Task: estimate the RPBE//rev-vdW-DF2 result for the splitting of surface-bound HI into hydrogen and iodine adatoms on the (110) face of molybdenum already carrying 12.5 CO per square nanometer (1.12 nm² cell) (remark: the clean surface was searched harder than the layer; the saddle is mainly another motion than the bond's breaking; it binds differently on the clean surface; the clean surface's value is doubtful).
Answer: transition-state energy relative to that on the clean surface, both referenced to the gas phase 2.37 eV

Task: estimate the PBEsol + non-self-consistent spin-orbit coupling on rescaled r²SCAN geometries result for an unsupported Ø 0.79 nm nanowire with [10-10] axial orientation, made of hexagonal Al<sub>3</sub>Ir [P6<sub>3</sub>/mmc] (24 atoms per repeat, as Al18Ir6).
Answer: DOS at E<sub>F</sub> 0.473 states/(eV atom)

Task: estimate the r²SCAN with HSE06 band edges result for the Au<sub>Li</sub> defect in ferroelectric lithium metatantalate.
Answer: zero-phonon transition energy for electron capture by the q = +2 defect 3.10 eV, structural relaxation energy after a defect of charge +2 captures an electron 1.22 eV, mean phonon energy ħω for electron capture at q = +2 57 meV, classical nonradiative multiphonon (NMP) barrier for electron capture in charge state +2 0.73 eV and spectral width of the emission at T = 300 K (e⁻ capture, initial q = +2) 0.69 eV

Q: What does r²SCAN molecular dynamics give for the recoil ejection of HfS from the surface of reconstructed m-HfO<sub>2</sub>(001), clean until 2.8 O per nm² were replaced by S (kick along the outward normal to the group HfS as a whole with ligands that it shared with its neighbours, which has 4 Hf-O, 1 Hf-S and 1 S-Hf bonds to the surface and whose Hf lies 1.16 Å below the highest atom, 1.06 nm² cell at 0 K, one trajectory after a recoil of 18.43 eV, the departing fragment being the kicked atoms with any ligands that hung on them, less any that have broken away)?
A: The peak force opposing the fragment's departure is 6.25 eV/Å and the height of the departing fragment above its starting position at the greatest restoring force is 0.75 Å.

Q: What does HSE06 on r²SCAN geometries give for an O atom (bonded to 3 In and 1 Ga; 3.69 Å from the defect) at an O vacancy with one H 4.0 Å away (charge +1; as H on metal; the missing O was bonded to 1 In and 2 Zn; the metals nearest to the vacant site are Zn at 1.8 Å, In at 2.2 Å, Zn at 2.3 Å, In at 2.8 Å and Ga at 3.1 Å) in amorphous InGaZnO<sub>4</sub> quenched at 270 K/ps (remark: such values missed their lab check; a learned potential made the glass; includes a lasting rearrangement of the glass)?
A: The oxygen-17 quadrupolar coupling C_Q is 2.22 MHz.

Q: What does HSE06-D3(BJ)//r²SCAN+rVV10 give for the etch step (*O)SiF3 + Cl(g) → *O• + SiClF3(g) (Cl• breaking the last Si-O back bond, from the Si side; once the site has reacted with 2 HF) on α-cristobalite SiO<sub>2</sub>(101) with an F coverage of 4.9 nm⁻² (1.63 nm² cell) (remark: this method missed its lab check on barriers; semilocal DFT tends to lower or remove radicals' barriers)?
A: The E<sub>a</sub> from the adsorbed state is 1.66 eV, the E<sub>a</sub>,rev (from the adsorbed products) is 0.51 eV and the overall energy barrier, desorption included (largest energy rise from any state to any later state) is 1.66 eV.

Task: estimate the harmonic transition-state theory on rev-vdW-DF2 result for the reaction O2* → 2 O* on Ir(111) precovered with 1.2 (Cp) per nm² (1.61 nm² cell) (remark: this method missed its lab check on clean surfaces' barriers; any barrier to entering the layer is left out).
Answer: common logarithm of the reaction probability per surface collision from the gas phase at 300 °C, layer blocking not included 0.0

Task: estimate the r²SCAN+rVV10 on rev-vdW-DF2 geometries result for an ordered monolayer of the sulfonic acid C8H18O3S (R-SO3H → RSO3* + H*, R = octyl, H* on a surface anion) on rutile GeO<sub>2</sub>, clean (110) surface (4.2 molecules per nm², 3 per cell) (remark: this kind of calculation missed its lab check; sensitive to the slab's thickness; such changes were mostly too negative; not every molecule is bonded to the surface).
Answer: ΔWF upon coating (vacuum-level offset, band bending not included) -1.73 eV

Task: estimate the ωB97M-V/SMD//B3LYP-D4 result for the aqueous oxidation of the Ge-H bond of Ge(GeH3)(SiH3)2-H (a cluster model of SiGe) by HO2⁻ (3 further explicit waters, etchant at 1 mol/L, one-step oxidation) (remark: this method missed its lab check; probably too high, as this functional overestimates saddles with a long O-O bond; ωB97M-V's barriers for Ge and SiGe are far above those from measured etch rates).
Answer: ΔE‡_elec(gas) contribution to ΔG‡ (25 °C) 64.3 kJ/mol, solvation contribution to the Gibbs free energy of activation (implicit solvent, 25 °C) 19.9 kJ/mol, zero-point component ΔE<sub>ZPE</sub> of the Gibbs activation energy at 25 °C -3.9 kJ/mol, thermal enthalpy component of the free energy barrier at 25 °C 2.8 kJ/mol and entropic component of the activation free energy (−TΔS, 25 °C) 47.1 kJ/mol

Q: What does HSE06+D3(BJ) give for an O dangling bond (backed by one Hf) near the interface of amorphous HfO<sub>2</sub> on monolayer WSe<sub>2</sub> (1.3 Å into the amorphous HfO2 from interface 1) (remark: one site in one model; includes a wider rearrangement of the stack; this method missed its lab check; includes rebonding)?
A: The 1D configuration coordinate offset ΔQ, charge states +1/-1 is 13.3 amu^½ Å.

Q: What does G0W0@ωB97X-D3(BJ)//ωB97X-D3(BJ) give for gaseous SiMe(NMe2)2 (name: bis(dimethylamido)(methyl)silicon) (remark: not checked against measurements)?
A: The binding energy of occupied level 13, counted from the highest, with levels of like energy grouped is 15.2 eV, the binding energy of occupied level 14, counted from the highest, with levels of like energy grouped is 15.5 eV, the binding energy of occupied level 15, counted from the highest, with levels of like energy grouped is 16.0 eV, the binding energy of occupied level 16, counted from the highest, with levels of like energy grouped is 17.0 eV, the binding energy of occupied level 17, counted from the highest, with levels of like energy grouped is 20.1 eV and the binding energy of occupied level 18, counted from the highest, with levels of like energy grouped is 20.7 eV.

Q: What does BEEF-vdW on rev-vdW-DF2 geometries give for an ordered monolayer of the thiol C11H22S (R-SH → RS* + ½ H2, R = undec-10-enyl) on bare Ag(111) substrate (remark: this kind of calculation missed its lab check; without the metal adatoms that real thiolates bind)?
A: The surface density that minimises the energy per adsorbed molecule (3.97, 4.63 and 5.56 compared) is 3.97 molecules/nm².

Task: estimate the RPBE//r²SCAN+rVV10 result for the ligand transfer O* + TiF4 → O-TiF3* + F*, which hands F to a top Ga atom (originally bonded to 3 O) on adsorbate-free β-Ga<sub>2</sub>O<sub>3</sub>(010) (1.37 nm² cell) (remark: not checked against measurements; the surface is metastable, as it has a lower form).
Answer: ΔE<sub>ads</sub> before reaction (negative if bound) -1.31 eV and energy change from the separated reactants to the product -1.49 eV

Q: What does r²SCAN give for an In atom (bonded to 6 O; 2.09 Å from the defect) at an O vacancy (charge +2; the missing O was bonded to 3 In; nearest metals In at 1.9 Å, In at 2.1 Å, In at 3.0 Å, In at 3.6 Å and In at 3.7 Å) in non-crystalline In-Zn oxide of metal composition In:Zn = 5:1 (remark: not checked against measurements; a learned potential made the glass; includes a lasting rearrangement of the glass; without the cell's charged background, about 0.2 eV higher per unit of positive charge; with the core hole its sign may differ)?
A: The ΔE<sub>B</sub>(In 1s, initial state) with respect to the pristine-film In average is -0.05 eV and the initial-state ΔBE(In 1s) vs. the same atom without the defect is 0.11 eV.

Q: What does r²SCAN give for beryllium diffusion by exchange with a vacancy in hexagonal tungsten monocarbide (WC) [P-6m2] (on W's site, paired with a vacancy of W) (remark: this method missed its lab check; may not be converged with the cell's size)?
A: The Q at fixed vacancy concentration is 2.28 eV.

Q: What does r²SCAN give for P on Ru's site in amorphous Ru80P20 (mean over sites) (remark: a learned potential made the glass)?
A: The net atomic charge of P from Bader analysis is -0.20 e, the Bader atomic volume of P is 12.9 Å³, the P magnetic moment is 0 μ_B and the NN distance around P is 2.34 Å.